DFT results

Task: estimate the r²SCAN + SOC result for RbAg₂NbBr₈ [P1̄, triclinic].
Answer: valence spin splitting 0.00 meV, valence spin splitting coefficient α 0.00 eV Å, conduction spin splitting 0.00 meV and conduction spin splitting coefficient α 0.00 eV Å

Task: estimate the r2SCAN meta-GGA result for Y4GeSe3 [I4/mmm].
Answer: mean Bader basin volume (Y) 16.1 Å³, mean Bader basin volume (Ge) 34.9 Å³ and mean Bader basin volume (Se) 31.9 Å³